An Ag substitutional on Pd (site 1 of 3) in ZnPd4Ca2Ge3 (P-4m2) (1 of 16 replaced) was studied in r2SCAN, where its DOS near EF (about ±0.4 eV) equals 0.469 states/eV per atom.
Within PBEsol, CuMn2As2O8 (P-1) is found to have a highest spin moment of any atom of 3.885 μB.
Within PBEsol, a Ni substitutional on Zn in ilmenite-type zinc metasilicate (1 of 8 replaced) is found to have a substitutional energy of 1.84 eV.
MoNb4 (110) (I4/m) (film thickness 15.4 Å) was studied in r2SCAN, where its DOS near EF (about ±0.2 eV) equals 0.993 states/eV per atom.
Within PBEsol, Cs2GeBr4ClI (I4mm) is found to have a hole eff. mass (directional harmonic avg.) of 0.748 m_0, a G_VRH of 6.08 GPa, a Hill Young's modulus EH of 15.40 GPa, a second-order elastic constant C11 of 19.31 GPa, a second-order elastic constant C12 of 5.12 GPa and a second-order elastic constant C13 of 8.63 GPa.
YMo6Se8 (R-3) was studied in GFN1-xTB (tight binding), where its DOS near EF (about ±0.4 eV) equals 0.877 states/eV per atom.
Within HSE06, Ru3Ti4 (R-3) (remark: doubtful: it includes the strain energy of another functional's geometry) is found to have an E_form of -0.81 eV per atom.
Within PBEsol, AuRh2La2 (110) (Cmmm) (film thickness 3.8 Å) is found to have a γ_surf of 1.15 J m⁻².
Within BEEF-vdW, a neutral Sc vacancy (site 1 of 2) in YSc7N8 (Fm-3m) (32-atom cell, from the pure elements) (remark: doubtful) is found to have a defect formation enthalpy ΔHf of 8.72 eV.
Al4RhIr3 (I4/mmm) was studied in optB88-vdW, where its DOS near EF (about ±0.2 eV) equals 0.295 states/eV per atom.
Within r²SCAN+D3(BJ), a 2D sheet of ordered Zr0.75Ti0.25S2 (R-3m) (1-layer) is found to have an energy of cleavage of 0.32 J m⁻².
Se3S (P1) was studied in HSE03, where its computed bandgap equals 1.66 eV.
Within CAM-B3LYP, Cd2Hg3S2Se3 (Cm) (remark: doubtful: it includes the strain energy of another functional's geometry) is found to have an E_mix (ref. Cd5S2Se3 and Hg5S2Se3, both Cm) of 25.73 meV per atom.
Within r²SCAN+rVV10+SOC, CdMg5S6 (010) (C2/m) (film thickness 11.1 Å) is found to have a computed direct gap Eg,dir of 2.043 eV.
A Bi substitutional on Nb (site 1 of 3) in V2Nb3CN4 (P3m1) (1 of 12 replaced) was studied in r2SCAN, where its cell parameter a equals 2.912 Å, its lattice parameter c equals 14.03 Å, its mean dopant-site bond length (CN = 6) equals 2.396 Å and its volume change per atom equals 2.010 %.
Within HSEsol, a 2D sheet of Pt2SnSe6 (P-31m) (1-layer) is found to have an E_vac − E_CBM of 4.12 eV.
Within HSE06, a neutral B interstitial in YPd2Sb (P63/mmc) (32-atom cell, from the pure elements) (remark: doubtful: it includes the strain energy of another functional's geometry) is found to have a defect formation enthalpy ΔHf of 1.49 eV.
Within PBEsol, NiCo2Fe2 (100) (I4mm) (film thickness 6.1 Å) is found to have a DOS near EF (about ±0.2 eV) of 0.999 states/eV per atom, a degree of spin polarisation around EF of -62.00 % and a highest spin moment of any atom of 2.887 μB.
Within r2SCAN, YGaO3 (R-3c) is found to have an E_form of -2.95 eV per atom.
Co4AsP3S4 (Cm) was studied in PET-OMat-S (machine-learned potential), where its G_VRH equals 99.51 GPa, its Hill Young's modulus EH equals 241.8 GPa, its max. Γ phonon freq. (computed cell) equals 427.7 1/cm, its E_mix (ref. CoPS and CoAsS, both Pmn21) equals 7.695 meV per atom, its Poisson's ratio (Voigt–Reuss–Hill average) equals 0.215 and its longitudinal wave velocity of the polycrystalline aggregate equals 7.208 km s⁻¹.
ordered Ga0.5Al0.5P0.75As0.25 (Pm) was studied in HISS, where its computed max. energy gap near EF equals 2.364 eV and its computed gap between the highest occupied and lowest unoccupied levels equals 2.364 eV.
Si substituting for Sb in BiSbTe (Pnma) (1 in 8) was studied in r²SCAN+D3(BJ)-ATM+SOC, where its substitutional energy equals 1.19 eV.
Within PBEsol, a neutral Ge vacancy defect (next to 2 Ge and 7 Sc) in Sc3Ge4 (Cmcm) (42-atom host supercell, Ge-rich regime) is found to have a defect formation enthalpy ΔHf of 1.80 eV.
Ti17Sn (Cmme) (far pair) was studied in vdW-DF3-opt2, where its DOS near EF (about ±0.4 eV) equals 1.187 states/eV per atom.